{"formula": "PdHfSc2", "sg": "P4/mmm", "xc": "N12-SX", "calculated band-gap energy [eV]": 0.00}
{"formula": "SnHfCa3O7", "sg": "I4mm", "xc": "HSE06", "calculated band-gap energy [eV]": 4.72}
{"formula": "AlKSiO4", "sg": "I-4", "case": "-1.5% biaxial strain in (001), no Poisson relaxation", "xc": "r²SCAN0", "calculated band-gap energy [eV]": 7.62}
{"formula": "CrCdKBr6", "sg": "P312", "case": "-0.5% biaxial strain parallel to (0001)", "xc": "SCAN", "calculated band-gap energy [eV]": 2.53}